DFT results

AgCa₅ in No. 12 by PBEsol -> density of states within about 0.4 eV of the Fermi level 1.093 states/eV per atom
Al₅PtMg in No. 123 by HISS -> density of states within about 0.4 eV of the Fermi level 0.270 states/eV per atom
ordered Sn₀.₅Ge₀.₂₅Si₀.₂₅ in No. 187 by optB86b-vdW -> density of states within about 0.4 eV of the Fermi level 0.075 states/eV per atom
BiZrY in No. 139, Sn_Bi defect, 1 in 10 by HSE06 -> density of states within about 0.4 eV of the Fermi level 0.826 states/eV per atom
CuAgZr in No. 187 by SG4 -> density of states within about 0.4 eV of the Fermi level 0.657 states/eV per atom
Nb₂TaSi₂ in No. 127, V_Nb[0] defect, 30-atom cell by r2SCAN -> density of states within about 0.4 eV of the Fermi level 0.409 states/eV per atom
GaZnIr₂ in No. 225, V_Ir[0] defect, 32-atom cell by HSE06 -> density of states within about 0.4 eV of the Fermi level 0.247 states/eV per atom
CuTi2Bi3 in P-4m2, neutral Cu-on-Bi antisite (8-fold site), 24-atom cell by BLYP -> density of states within about 0.4 eV of the Fermi level 0.850 states/eV per atom
AlPt₉Ta₂ in No. 123, Cᵢ[0] defect, 24-atom cell by v2-sregTM -> density of states within about 0.4 eV of the Fermi level 0.484 states/eV per atom
Co3Ni4 in I4/mmm, Ag substituting for Ni (site 2 of 2), 25% Ag by mBEEF -> density of states within about 0.4 eV of the Fermi level 0.866 states/eV per atom, spin polarisation near the Fermi level -68.25 %, net spin moment of the cell 7.585 μB, largest spin moment on one atom 1.961 μB
ScY₅Sb₆ in No. 12 by r²SCAN+SOC -> density of states within about 0.4 eV of the Fermi level 0.126 states/eV per atom
Pt₁₂Mn₃Hf in No. 123, V_Pt[0] defect (site 4 of 5), 32-atom cell by r²SCAN+rVV10 -> density of states within about 0.4 eV of the Fermi level 0.628 states/eV per atom, spin polarisation near the Fermi level 15.79 %, net spin moment of the cell 27.51 μB, largest spin moment on one atom 4.208 μB
InPd₂Y₂ in No. 127, Ni_Pd defect, 1 in 12 by optPBE-vdW -> density of states within about 0.4 eV of the Fermi level 0.620 states/eV per atom
Ru₆NbTa₂Ti₃ in No. 164, Ta_Ru[0] defect (next to 4 Ta and 4 Ti), 36-atom cell by OFR2 -> density of states within about 0.4 eV of the Fermi level 0.856 states/eV per atom
AlTi₈C₄ in No. 87, V_Ti[0] defect (site 2 of 2), 26-atom cell by HSE12s -> density of states within about 0.4 eV of the Fermi level 0.435 states/eV per atom
RhCuTi₃Zr₃Hf₄ in No. 160 by PBEsol -> density of states within about 0.4 eV of the Fermi level 1.192 states/eV per atom
AuCuNi₅Ir in No. 71 by PBEsol (remark: doubtful) -> density of states within about 0.4 eV of the Fermi level 1.542 states/eV per atom, spin polarisation near the Fermi level -18.26 %, largest spin moment on one atom 0.295 μB
Bi₄Pt₂PdNi in No. 10 by BEEF-vdW -> density of states within about 0.4 eV of the Fermi level 0.523 states/eV per atom
FeMnSe₂F₂ in No. 6 by rev-vdW-DF2 -> density of states within about 0.4 eV of the Fermi level 0.832 states/eV per atom, spin polarisation near the Fermi level -18.94 %, largest spin moment on one atom 3.669 μB, energy of mixing from MnSeF and FeSeF in the P3m1 structure 13.3 meV/atom
Al₃MoSc₄ in No. 139 by WC (remark: doubtful: the average over energy may be far from the value at the Fermi level itself, and can even change the other way) -> density of states within about 0.4 eV of the Fermi level 0.724 states/eV per atom
Fe₄ScSi₂ in No. 136, V_Fe[0] defect, 28-atom cell by r2SCAN (remark: doubtful: it relaxed to a cell whose proportions differ from the given one's by over 8%) -> density of states within about 0.4 eV of the Fermi level 0.588 states/eV per atom, spin polarisation near the Fermi level -20.62 %, net spin moment of the cell 33.38 μB, largest spin moment on one atom 2.665 μB
L12 Fe₃Ge, Sc_Fe defect, 1 in 24 by PBEsol -> density of states within about 0.4 eV of the Fermi level 0.946 states/eV per atom, spin polarisation near the Fermi level -45.22 %, net spin moment of the cell 46.21 μB, largest spin moment on one atom 2.264 μB
dizirconium silicide in No. 140, Re_Si defect, 25% Re by r2SCAN -> density of states within about 0.4 eV of the Fermi level 0.805 states/eV per atom
Pd3SbO8 in R-3m, neutral O interstitial, 24-atom cell by HSE06 -> density of states within about 0.4 eV of the Fermi level 0.219 states/eV per atom